First-principles data

non-crystalline InGaZnO4 formed by cooling at 270 kelvin per picosecond, Ga atom (bonded to 4 O; 3.16 Å from the defect) at an O vacancy holding one H (charge -1; as H on metal; the missing O was bonded to 2 In and 1 Zn; nearest metals In at 1.9 Å, In at 2.0 Å, In at 2.6 Å, Ga at 3.2 Å and Ga at 3.3 Å) by LAK on r2SCAN geometries (remark: such values missed their lab check; a learned potential made the glass; metals trap two of the electrons, and in HSE06 such forms are almost never as stable as charge +1; includes a lasting rearrangement of the glass) → ⁷¹Ga C_Q -7.4 MHz
amorphous Ga2O3, Ga atom (bonded to 5 O at 1.90 to 2.01 Å) (the lower in coupling of 2 such), defect-free, quenched sample 4 by DFT (r2SCAN) (remark: such values missed their lab check; a learned potential made the glass) → ⁷¹Ga C_Q 10.8 MHz, quadrupole asymmetry parameter η 0.34